DFT results

r2SCAN+rVV10 run on potassium lanthanum osmium iodide (K2La6OsI12) [No. 14] finished: ΔH_f = -1.5 eV atom⁻¹
r2SCAN+rVV10 run on Ru(NH3)4(HSO3)2 [No. 14] finished: electron band mass = 0.61 m0
r2SCAN+rVV10 shifted to the HSE06 gap run on BaTa2Se6 [P-31m] finished: ordinary index n_o at 589 nm (E ⊥ c) = 3.98, n_c(589 nm) = 3.65
r2SCAN+U run on BaCu3V2O8(OH)2 [No. 2] finished: V quadrupolar coupling magnitude = 1.47 MHz, highest ν_NQR(V) = 0.305 MHz, hydrogen electric field gradient (V_zz) = 2.46 ×10²¹ V/m², η_Q(H) = 0.01, H quadrupolar coupling magnitude = 0.170 MHz, highest ν_NQR(H) = 0.128 MHz
r2SCAN+rVV10 run on calcium lead tin bromide (CaPb2SnBr8) [No. 10] finished: E_hull = 41 meV/atom, cohesion energy = 3.25 eV atom⁻¹, ρ_calc = 4.83 g/cm³, formation enthalpy with spin-orbit coupling = -1.218 eV atom⁻¹
r2SCAN run on Ba2SrMg intermetallic [No. 99] finished: ρ_calc = 3.06 g/cm³
r2SCAN+rVV10 run on barium zinc bismuth oxide (Ba2Zn2Bi2O) [No. 194] finished: Bi quadrupolar coupling magnitude = 442 MHz, highest ν_NQR(Bi) = 73.7 MHz, oxygen electric field gradient (V_zz) = 9.49 ×10²¹ V/m², η_Q(O) = 0.00, O quadrupolar coupling magnitude = 5.87 MHz, highest ν_NQR(O) = 1.76 MHz
r2SCAN run on Au2B2SeS3 [No. 5] finished: S 3p-band center vs. VBM (occupied states) = -4.55 eV
r2SCAN run on ZrTaMnFe intermetallic [No. 216] finished: electronic density of states N(E_F) with SO coupling = 0.35 per eV per atom, cohesion energy calculated with SO coupling = 5.23 eV atom⁻¹
r2SCAN run on barium plutonium oxide (Ba5Pu2O12) [No. 2] finished: E_hull = 61 meV/atom, cohesion energy = 5.50 eV atom⁻¹, ρ_calc = 6.24 g/cm³, formation enthalpy with spin-orbit coupling = -2.898 eV atom⁻¹
r2SCAN+rVV10 run on Ba3Au2Bi4 intermetallic [No. 12] finished: ρλ along the worst axis = 180 ×10⁻¹⁶ Ω m²
r2SCAN run on vanadium osmium silicide (V2Os3Si2) [No. 160] finished: 400–700 nm absorption cross section per volume of a sphere in water in the small-particle limit = 5.9 μm²/μm³, 700–1350 nm absorption cross section per volume of a sphere in water in the small-particle limit = 1.4 μm²/μm³
r2SCAN shifted to the HSE06 gap run on AgInSnS4 [Imma] finished: n_∞ = 2.67, high-frequency dielectric constant = 7.11, index of refraction n for 589 nm light = 2.92, birefringence in the long-wavelength limit = 0.016, Δn at 589 nm = 0.029, direct-transition absorption onset at α = 1 × 10⁴ cm⁻¹ = 1.67 eV
r2SCAN run on Ca3Cu3Zn [C2/m] finished: hyperbolic spectral bandwidth Δ(ħω) = 0.00 eV, average imaginary part of the interband relative permittivity (800–2500 nm) = 39
r2SCAN+rVV10 run on barium calcium selenide (BaCaSe2) [No. 166] finished: Bader volume averaged over Ba sites = 27.4 Å3, Bader volume averaged over Ca sites = 14.5 Å3, Bader volume averaged over Se sites = 40.4 Å3
r2SCAN + SOC run on alpha-Li5GaO4 finished: VB spin splitting = 0.00 meV, VB spin-splitting coefficient α = 0.00 eV Å, CB spin splitting = 0.00 meV, conduction band spin splitting parameter α_c = 0.00 eV Å
r2SCAN run on NiPdAuIn intermetallic [No. 47] finished: unscreened Drude plasma frequency ħω_p = 3.72 eV, smallest principal Drude plasma energy ħω_p = 3.27 eV, plasmonic quality factor −ε_1/ε_2 at 633 nm = 0.29, fraction of incident sunlight absorbed by an opaque specimen = 36 %, luminous transmittance T_lum for a 10 nm thin film = 22 %, hyperbolic spectral bandwidth Δ(ħω) = 0.00 eV
r2SCAN+U+rVV10 run on Rb2NiHCl6 [No. 12] finished: energy separation to the next valence band of the same spin = 0.00 eV
r2SCAN run on NiIr3 intermetallic [No. 139] finished: 400–700 nm absorption cross section per volume of a sphere in water in the small-particle limit = 7.9 μm²/μm³, 700–1350 nm absorption cross section per volume of a sphere in water in the small-particle limit = 1.9 μm²/μm³
r2SCAN+U run on sodium aluminum neptunium oxide (NaAlNpO5) [No. 15] finished: occupation n_2p per O atom = 4.8, O 2p-band center vs. VBM (occupied states) = -1.96 eV
r2SCAN run on Fe7Ir intermetallic [No. 229] finished: electronic density of states N(E_F) with SO coupling = 0.68 per eV per atom, cohesion energy calculated with SO coupling = 4.92 eV atom⁻¹
r2SCAN+U run on Mn3Fe2Ti(PO4)6 [No. 1] finished: average QTAIM charge of Mn = 2.04 e, average QTAIM charge of Fe = 1.58 e, average QTAIM charge of Ti = 2.49 e, average QTAIM charge of P = 3.90 e, average QTAIM charge of O = -1.47 e
r2SCAN run on lanthanum actinium nitride (LaAc3N4) [No. 65] finished: real part of the dielectric function at 633 nm = 6.2, dielectric loss factor ε″ at 633 nm wavelength = 3.3
r2SCAN run on strontium iridium oxide (Sr11Ir4O24) [No. 88] finished: DOS at the Fermi level = 0.35 per eV per atom
r2SCAN+U run on quadruple perovskite SmCu3Fe4O12 finished: net non-4f magnetic moment = 0.00 μB per formula unit
r2SCAN run on Ca6Ge2O [No. 225] finished: electron DOS effective mass = 0.40 m0, effective density of states for electrons at room temperature = 6.4e+18 per cm³, energy separation to the next conduction band = 0.00 eV, effective mass of a hole (m*_h) = 1.6 m0, m_dh* = 6.1 m0, N_V (300 K) = 3.8e+20 per cm³
r2SCAN run on Sc6CSb2 [No. 225] finished: λ_dip (reflectance) = 520 nm, reflectivity at the dip = 31 %
r2SCAN run on Ir2AgGa2 intermetallic [No. 127] finished: CIE L* = 77, a* value = -5, yellowness (b*) = 8, C*_ab = 10
r2SCAN+rVV10 run on CsCu2IBrCl [No. 11] finished: closest Cu–Cl contact distance = 2.37 angstrom, closest Cu–Br contact distance = 2.46 angstrom, closest Cu–I contact distance = 2.64 angstrom, closest Cs–Cl contact distance = 3.46 angstrom
r2SCAN run on Zr2NbPt intermetallic [No. 123] finished: CIE L* = 84, a* value = -1, yellowness (b*) = 6, C*_ab = 6
r2SCAN run on PtAlO2 [P63/mmc] finished: DOS at the Fermi level = 0.12 per eV per atom
r2SCAN + SOC run on CrFeAs [P-62m] finished: anisotropy constant K = -1.78 MJ/m³, MAE = -0.24 meV per magnetic atom, spin magnetization = 0.31 T